First-principles data

With HSE12s, we obtain for hexagonal B2Rh3Y [P6/mmm, hexagonal] a D(E) averaged from about 0.4 eV below to about 0.4 eV above EF of 0.316 states/eV per atom.

With DFT-r2SCAN, we obtain for Ta substituting for Sc (6-fold site) in ScO [R-3m] (12.5% Ta) a unit cell dimension a of 3.308 Å, a c-axis length of 17.89 Å, a ⟨dNN⟩ (dopant site, 6-fold coordination) of 2.081 Å and a relative change in volume per atom of -0.651 %.

With optPBE-vdW, we obtain for As substituting for N in Zr6N [C2/m] (1 in 4) (remark: doubtful: it includes the strain energy of another functional's geometry) an energy of substitution of 3.6 eV.

Calculations on a (100)-oriented surface of monoclinic Cd3Hg2S3Se2 [C2, monoclinic] (9.4 Å slab) with DFT-PBEsol yield a γ_surf of 0.5 J m-2.